Simulation summary

We ran DFT-r2SCAN on a 2D form of Sn2GeSSe5 (Cm) (3 layers) (remark: doubtful) and found that its electron affinity is 5.6 eV.
We ran DFT-PBE on neutral antisite C on the Si sublattice (C_Si) (site 5 of 6) in MoSi3C4 (Cm) (32-atom cell) and found that its electronic density of states near the Fermi level (within about 0.4 eV) is 0.230 states/eV per atom.
When substitutional Cr on the W site (Cr_W) in ordered W0.5Mo0.5SeTe (P3m1) (1 in 4) is calculated with SCAN (remark: doubtful: it includes the strain energy of another functional's geometry), the ΔE_sub is 0.4 eV.
We ran DFT-PBEsol on the (001) surface of CdO (Fm-3m) (4.8 Å film) and found that its electronic density of states near the Fermi level (within about 0.2 eV) is 0.075 states/eV per atom.
We ran vdW-DF-cx on a (001) slab of PtSiS (P213) (5.8 Å film) and found that its ionization potential is 5.7 eV.
When inverse Heusler Mn2RuSi (F-43m) is calculated with DFT-r2SCAN (remark: doubtful), the electronic density of states near the Fermi level (within about 0.2 eV) is 0.331 states/eV per atom, the mean magnitude of the group velocity on the Fermi surface is 2.461 10⁵ m/s, the spin polarization around the Fermi energy is 99.19 % and the maximum local spin moment is 3.157 Bohr magnetons.
When substitutional B on the C site (B_C) in CsCNS (Pnma) (1 in 8) is calculated with DFT-PBE, the total spin moment ms of the cell is 1 Bohr magnetons and the maximum local spin moment is 0.236 Bohr magnetons.
When ordered PtSe1.5Te0.5 (P3m1) is calculated with PBE+D3(BJ), the enthalpy of formation is -0.4 eV atom⁻¹.
We ran PBE+D3(BJ) on a neutral H interstitial in trigonal Te (P3121) (27-atom cell) and found that its maximum host-atom displacement is 0.435 Å.
We ran PBE+D3(BJ) on a neutral missing Sb atom (V_Sb) in BiSbN2F2 (C2/c) (24-atom cell, from the pure elements) and found that its energy of formation is 7.8 eV.
We ran HSE06@PBE on a neutral missing O atom (V_O) (next to 1 Ta) in wolframite indium orthotantalate (24-atom cell) and found that its calculated maximum bandgap in the neighbourhood of the Fermi energy is 2.992 eV and its calculated electronic gap between occupied and empty levels is 2.992 eV.
When the (010) surface of GaAlB2N4 (Cm) (5.7 Å film) is calculated with PBE0@PBE, the calculated band gap is 4.5 eV.